crystal & case & method & remark & result \\
\hline
RuCl2(CO)2 + H2O → RuH(OH)Cl2(CO)2 (gas phase, oxidative addition) & - & transition-state theory with Eckart tunneling on ωB97M-V//ωB97X-D3(BJ) & this method missed its lab check on rates; may be far slower at low pressure; the pair may be trapped as a complex & log₁₀ of the rate coefficient in cm³ molecule⁻¹ s⁻¹ at 100 °C in the high-pressure limit -31.3; log₁₀ of the rate coefficient in cm³ molecule⁻¹ s⁻¹ at 200 °C in the high-pressure limit -27.6; log₁₀ of the rate coefficient in cm³ molecule⁻¹ s⁻¹ at 300 °C in the high-pressure limit -25.0; log₁₀ of the rate coefficient in cm³ molecule⁻¹ s⁻¹ at 400 °C in the high-pressure limit -23.2 \\
gas-phase insertion Ti(N(CH3)2)2Cl2 + SiF2 → Ti(N(CH3)2)2(SiClF2)Cl & - & transition-state theory with Eckart tunneling on PW6B95-D3(BJ)//ωB97X-D3(BJ) & the same calculation in ωB97M-V missed its lab check on rates; a lower saddle may exist; overstated, as the saddle lies below the reactants; may be far slower at low pressure & log₁₀ of the rate coefficient in cm³ molecule⁻¹ s⁻¹ at 100 °C in the high-pressure limit -11.7; log₁₀ of the rate coefficient in cm³ molecule⁻¹ s⁻¹ at 200 °C in the high-pressure limit -12.5; log₁₀ of the rate coefficient in cm³ molecule⁻¹ s⁻¹ at 300 °C in the high-pressure limit -13.0; log₁₀ of the rate coefficient in cm³ molecule⁻¹ s⁻¹ at 400 °C in the high-pressure limit -13.3 \\
reaction Ni(C3H5)(C5H5) + SiCl(CH$_{3}$)$_{3}$ → NiCl(C5H5) + Si(CH$_{2}$CHCH$_{2}$)(CH$_{3}$)$_{3}$ in the gas phase & - & transition-state theory with Eckart tunneling on r2SCAN-D4//ωB97X-D3(BJ) & not checked against measurements; needs a change of spin, so may be far slower; a path in another spin may be far faster & log10(k$_{∞}$/cm³ molecule⁻¹ s⁻¹) at 100 °C on the triplet surface -37.6; log10(k$_{∞}$/cm³ molecule⁻¹ s⁻¹) at 200 °C on the triplet surface -32.8; log10(k$_{∞}$/cm³ molecule⁻¹ s⁻¹) at 300 °C on the triplet surface -29.6; log10(k$_{∞}$/cm³ molecule⁻¹ s⁻¹) at 400 °C on the triplet surface -27.3 \\
metathesis reaction RuCl4 + Al(C2H5)3 → Ru(C2H5)Cl3 + Al(C2H5)2Cl in the gas phase & - & transition-state theory with Eckart tunneling on ωB97M-V//ωB97X-D3(BJ) (ωB97X-V for some structures) & not checked against measurements; a ground state's spin is unsure; part of the path wasn't followed, so the barrier may be higher; overstated, as the saddle lies below the reactants & log₁₀ of the rate coefficient in cm³ molecule⁻¹ s⁻¹ at 100 °C in the high-pressure limit -10.8; log₁₀ of the rate coefficient in cm³ molecule⁻¹ s⁻¹ at 200 °C in the high-pressure limit -11.7; log₁₀ of the rate coefficient in cm³ molecule⁻¹ s⁻¹ at 300 °C in the high-pressure limit -12.3; log₁₀ of the rate coefficient in cm³ molecule⁻¹ s⁻¹ at 400 °C in the high-pressure limit -12.7 \\
protolytic elimination of HCl from ZrCl$_{2}$I$_{2}$ + HI to form ZrClI$_{3}$ in the gas phase & - & transition-state theory with Eckart tunneling on PW6B95-D3(BJ)//ωB97X-D3(BJ) & the same calculation in ωB97M-V missed its lab check on rates & log₁₀ of the rate coefficient in cm³ molecule⁻¹ s⁻¹ at 100 °C in the high-pressure limit -18.2; log₁₀ of the rate coefficient in cm³ molecule⁻¹ s⁻¹ at 200 °C in the high-pressure limit -17.2; log₁₀ of the rate coefficient in cm³ molecule⁻¹ s⁻¹ at 300 °C in the high-pressure limit -16.5; log₁₀ of the rate coefficient in cm³ molecule⁻¹ s⁻¹ at 400 °C in the high-pressure limit -16.0 \\
RuF4 + CH3F abstraction channel of the gas-phase RuF5 + CH3 reaction & - & transition-state theory with Eckart tunneling on r2SCAN-D4//ωB97X-D3(BJ) & not checked against measurements; overstated, as the saddle lies below the reactants & log₁₀ of the rate coefficient in cm³ molecule⁻¹ s⁻¹ at 100 °C in the high-pressure limit -10.8; log₁₀ of the rate coefficient in cm³ molecule⁻¹ s⁻¹ at 200 °C in the high-pressure limit -11.2; log₁₀ of the rate coefficient in cm³ molecule⁻¹ s⁻¹ at 300 °C in the high-pressure limit -11.5; log₁₀ of the rate coefficient in cm³ molecule⁻¹ s⁻¹ at 400 °C in the high-pressure limit -11.7 \\
protolytic elimination of CH$_{4}$ from BI(CH$_{3}$)$_{2}$ + HI to form BI$_{2}$CH$_{3}$ in the gas phase & - & transition-state theory with Eckart tunneling on ωB97M-V//ωB97X-D3(BJ) & this method missed its lab check on rates & log₁₀ of the rate coefficient in cm³ molecule⁻¹ s⁻¹ at 100 °C in the high-pressure limit -28.2; log₁₀ of the rate coefficient in cm³ molecule⁻¹ s⁻¹ at 200 °C in the high-pressure limit -25.2; log₁₀ of the rate coefficient in cm³ molecule⁻¹ s⁻¹ at 300 °C in the high-pressure limit -23.2; log₁₀ of the rate coefficient in cm³ molecule⁻¹ s⁻¹ at 400 °C in the high-pressure limit -21.7 \\
SiCl$_{3}$ + OH abstraction channel of the gas-phase O + SiHCl$_{3}$ reaction & - & transition-state theory with Eckart tunneling on CCSD(T)//ωB97X-D3(BJ) & this method's rates of abstraction were about tenfold off measurements & log₁₀ of the rate coefficient in cm³ molecule⁻¹ s⁻¹ at 100 °C in the high-pressure limit -14.9; log₁₀ of the rate coefficient in cm³ molecule⁻¹ s⁻¹ at 200 °C in the high-pressure limit -14.3; log₁₀ of the rate coefficient in cm³ molecule⁻¹ s⁻¹ at 300 °C in the high-pressure limit -13.8; log₁₀ of the rate coefficient in cm³ molecule⁻¹ s⁻¹ at 400 °C in the high-pressure limit -13.5 \\
gas-phase abstraction reaction Ru(C4H6)(PhEt) + O → Ru(cyclo[C(CHCH$_{3}$)CHCHCHCHCH])(CH$_{2}$CHCHCH$_{2}$) + OH & PhEt: ethylbenzene & transition-state theory with Eckart tunneling on ωB97M-V//ωB97X-D3(BJ) (ωB97X-V for some structures) & not checked against measurements; in ωB97M-V at 300 °C it's limited by collisions, so only an upper bound; overstated, as the saddle lies below the reactants; the pair may be trapped as a complex & log₁₀ of the rate coefficient in cm³ molecule⁻¹ s⁻¹ at 100 °C in the high-pressure limit -9.2; log₁₀ of the rate coefficient in cm³ molecule⁻¹ s⁻¹ at 200 °C in the high-pressure limit -9.2; log₁₀ of the rate coefficient in cm³ molecule⁻¹ s⁻¹ at 300 °C in the high-pressure limit -9.2; log₁₀ of the rate coefficient in cm³ molecule⁻¹ s⁻¹ at 400 °C in the high-pressure limit -9.1 \\
the gas-phase protolysis Si(CH3)3(OCH3) + CH3OH → Si(CH3)2(OCH3)2 + CH4 & - & transition-state theory with Eckart tunneling on ωB97M-V//ωB97X-D3(BJ) & this method missed its lab check on rates & log₁₀ of the rate coefficient in cm³ molecule⁻¹ s⁻¹ at 100 °C in the high-pressure limit -37.7; log₁₀ of the rate coefficient in cm³ molecule⁻¹ s⁻¹ at 200 °C in the high-pressure limit -33.0; log₁₀ of the rate coefficient in cm³ molecule⁻¹ s⁻¹ at 300 °C in the high-pressure limit -29.8; log₁₀ of the rate coefficient in cm³ molecule⁻¹ s⁻¹ at 400 °C in the high-pressure limit -27.6 \\
protolytic elimination of H$_{2}$ from SiH$_{2}$I$_{2}$ + CH$_{3}$CH(CH$_{3}$)OH to form SiHI$_{2}$OCH(CH$_{3}$)$_{2}$ in the gas phase & - & transition-state theory with Eckart tunneling on r2SCAN-D4//ωB97X-D3(BJ) & the same calculation in ωB97M-V missed its lab check on rates & log₁₀ of the rate coefficient in cm³ molecule⁻¹ s⁻¹ at 100 °C in the high-pressure limit -28.4; log₁₀ of the rate coefficient in cm³ molecule⁻¹ s⁻¹ at 200 °C in the high-pressure limit -25.8; log₁₀ of the rate coefficient in cm³ molecule⁻¹ s⁻¹ at 300 °C in the high-pressure limit -24.1; log₁₀ of the rate coefficient in cm³ molecule⁻¹ s⁻¹ at 400 °C in the high-pressure limit -22.8 \\
protolytic elimination of HCl from Nb(CH$_{3}$)$_{3}$Cl$_{2}$ + CH$_{3}$OH to form Nb(CH$_{3}$O)(CH$_{3}$)$_{3}$Cl in the gas phase & - & transition-state theory with Eckart tunneling on PW6B95-D3(BJ)//ωB97X-D3(BJ) & the same calculation in ωB97M-V missed its lab check on rates & log₁₀ of the rate coefficient in cm³ molecule⁻¹ s⁻¹ at 100 °C in the high-pressure limit -17.8; log₁₀ of the rate coefficient in cm³ molecule⁻¹ s⁻¹ at 200 °C in the high-pressure limit -17.0; log₁₀ of the rate coefficient in cm³ molecule⁻¹ s⁻¹ at 300 °C in the high-pressure limit -16.5; log₁₀ of the rate coefficient in cm³ molecule⁻¹ s⁻¹ at 400 °C in the high-pressure limit -16.0 \\
vapor-phase conversion of TiBr$_{4}$ and GeH$_{4}$ into TiHBr$_{3}$ and GeH$_{3}$Br by exchange of ligands & - & transition-state theory with Eckart tunneling on PBE0-D3(BJ)//ωB97X-D3(BJ) & not checked against measurements & log₁₀ of the rate coefficient in cm³ molecule⁻¹ s⁻¹ at 100 °C in the high-pressure limit -30.4; log₁₀ of the rate coefficient in cm³ molecule⁻¹ s⁻¹ at 200 °C in the high-pressure limit -26.6; log₁₀ of the rate coefficient in cm³ molecule⁻¹ s⁻¹ at 300 °C in the high-pressure limit -24.1; log₁₀ of the rate coefficient in cm³ molecule⁻¹ s⁻¹ at 400 °C in the high-pressure limit -22.4 \\
protolytic elimination of CH$_{4}$ from Ta(CH$_{3}$)$_{2}$(OH)Cl$_{2}$ + H$_{2}$O to form Ta(CH$_{3}$)(OH)$_{2}$Cl$_{2}$ in the gas phase & - & transition-state theory with Eckart tunneling on PW6B95-D3(BJ)//ωB97X-D3(BJ) & the same calculation in ωB97M-V missed its lab check on rates & log₁₀ of the rate coefficient in cm³ molecule⁻¹ s⁻¹ at 100 °C in the high-pressure limit -18.9; log₁₀ of the rate coefficient in cm³ molecule⁻¹ s⁻¹ at 200 °C in the high-pressure limit -17.9; log₁₀ of the rate coefficient in cm³ molecule⁻¹ s⁻¹ at 300 °C in the high-pressure limit -17.2; log₁₀ of the rate coefficient in cm³ molecule⁻¹ s⁻¹ at 400 °C in the high-pressure limit -16.6 \\
the gas-phase oxidative addition Rh(C2H4)(acac) + H2S → RhH(C2H4)(acac)(SH) & acac: acetylacetonate & transition-state theory with Eckart tunneling on PBE0-D3(BJ)//ωB97X-D3(BJ) & the same calculation in ωB97M-V missed its lab check on rates; in ωB97M-V at 300 °C it's limited by collisions, so only an upper bound; overstated, as the saddle lies below the reactants; may be far slower at low pressure & log₁₀ of the rate coefficient in cm³ molecule⁻¹ s⁻¹ at 100 °C in the high-pressure limit -9.4; log₁₀ of the rate coefficient in cm³ molecule⁻¹ s⁻¹ at 200 °C in the high-pressure limit -9.3; log₁₀ of the rate coefficient in cm³ molecule⁻¹ s⁻¹ at 300 °C in the high-pressure limit -9.3; log₁₀ of the rate coefficient in cm³ molecule⁻¹ s⁻¹ at 400 °C in the high-pressure limit -9.3 \\
gas-phase protolysis Ru(CH3)Cp(CO)2 + CH3OH → Ru(CH3O)(CH3)(CO)2 + CpH & - & transition-state theory with Eckart tunneling on r2SCAN-D4//ωB97X-D3(BJ) & the same calculation in ωB97M-V missed its lab check on rates & log₁₀ of the rate coefficient in cm³ molecule⁻¹ s⁻¹ at 100 °C in the high-pressure limit -28.7; log₁₀ of the rate coefficient in cm³ molecule⁻¹ s⁻¹ at 200 °C in the high-pressure limit -25.3; log₁₀ of the rate coefficient in cm³ molecule⁻¹ s⁻¹ at 300 °C in the high-pressure limit -23.3; log₁₀ of the rate coefficient in cm³ molecule⁻¹ s⁻¹ at 400 °C in the high-pressure limit -21.9 \\